First-principles data

Compound, Symmetry, Theory, Density of states within about 0.2 eV of the Fermi energy [states/eV per atom]
Zn₂AuTi₃, P4mm, DFT (LDA), 0.652